Calculated properties

| Compound | Case | Method | Remark | non-dissociative adsorption energy (negative if bound) [eV] |
|---|---|---|---|---|
| TiN(111), with a full layer of O in the places of the next N, and H on one O in three | HfCl4 adsorbed on a full inhibitor layer of 3-hexyne (bound by hexyne + H* → C6H11*; 3.1 per nm²), 1.62 nm² cell | r2SCAN+rVV10 | not checked against measurements | -0.44 |
| clean Ru(0001) | triisobutylaluminium adsorbed on a full inhibitor layer of (dimethylamino)trimethylsilane (bound by SiMe3(NMe2) → SiC5H14N* + ½ H2; 1.9 per nm²), less one molecule per cell,, A = 1.57 nm² per cell | rev-vdW-DF2//r2SCAN+rVV10 | not checked against measurements | -1.87 |